crystal & system & functional & remark & C_Q(¹⁷O) [MHz] & quadrupolar asymmetry parameter η$_{Q}$ \\
\hline
underdense amorphous InGaZnO$_{4}$ of density 5.53 g/cm³ & O atom (neighbours Ga at 1.93 Å (which has 4 O), Ga at 1.96 Å (4 O), Ga at 1.97 Å (4 O), Ga at 2.13 Å (5 O); 2.21 Å from the defect) at an O vacancy (charge +2; the missing O was bonded to 2 Ga and 1 Zn; nearest metals Ga at 1.8 Å, Zn at 2.0 Å, Ga at 2.1 Å, Ga at 3.3 Å and Ga at 3.7 Å) & r2SCAN meta-GGA & such values missed their lab check; a learned potential made the glass & -1.77 & 0.80 \\